Computed values

BEEF-vdW on rev-vdW-DF2 geometries predicts that an ordered monolayer of the thiol C11H22S (R-SH → RS* + H*, R = undec-10-enyl, H* on a surface anion) on adsorbate-free monoclinic HfO$_2$(001) surface (2.53 molecules per nm², 2 per cell) (remark: this kind of calculation missed its lab check; such changes were mostly too negative; the surface may rebuild to a lower form; includes a rearrangement of the surface) has a change in work function after coating, taken as the vacuum-level step with band bending neglected of -0.39 eV.
RPBE ΔSCF on r2SCAN+rVV10 geometries predicts that a surface Mo atom (bonded to 10 Mo, and to C of the adsorbate; level with the adsorbate-free surface's top heavy atom; one of 3 alike) beside reacted ZnMe2 (split into CH3Zn (on Mo) and CH3 (on Mo)) on uncovered (110) face of molybdenum (coverage 0.89 per nm²) (remark: its lab check passed, but had no case like this; other products may be lower) has an E$_B$(Mo 3d5/2) (E$_F$ = 0, calibrated to one experimental line) of 227.74 eV and a ΔBE(Mo 3d5/2) vs. the substrate peak of -0.16 eV.